Simulation summary

ScInGe (scandium indium germanide) [Cmcm] by HSE06 hybrid DFT => θ_D from the mean sound velocity 286.5 K
In5Te6 [C2/m] by r2SCAN meta-GGA => θ_D from the mean sound velocity 192.9 K
Sn4C5 [C2/m] by DFT (PBEsol) => θ_D from the mean sound velocity 383.3 K
MgZrN₂ (magnesium zirconium nitride) [I4₁/amd] by DFT-LDA => θ_D from the mean sound velocity 775.7 K
Ir₄AgCu intermetallic [Amm2] by r2SCAN meta-GGA => θ_D from the mean sound velocity 308.8 K
PuAs (plutonium arsenide) [Fm-3m] by DFT-LDA => θ_D from the mean sound velocity 247.2 K
BaCdO₂ (barium cadmium oxide) [P4/mmm] by DFT (PBEsol) => θ_D from the mean sound velocity 311.3 K
InAlB2N4 [I-42m] by DFT (PBEsol) => θ_D from the mean sound velocity 841.4 K